Computed values

We ran r2SCAN on InAlP<sub>2</sub> (P-4m2) at a substitutional Ge doping level of 1.4×10²¹/cm³ (12.5% of Al positions) (neutral dopants periodically arranged in the ordered alloy, cell fixed to the undoped r2SCAN one, site point group -42m) (remark: not checked against measurements) and found that its ⟨d<sub>NN</sub>⟩ around Ge is 2.459 Å, its deviation of the germanium position from the ideal site is 0.00 Å, its total moment μ<sub>tot</sub> per dopant is 0.91 μ_B and its average first-nearest-neighbor (1NN) distance at the host site prior to substitution is 2.389 Å.